DFT results

K4PbO4 in P-1
functional: r2SCAN
Bader partial charge averaged over K sites: 0.83 e
Bader partial charge averaged over Pb sites: 1.77 e
Bader partial charge averaged over O sites: -1.27 e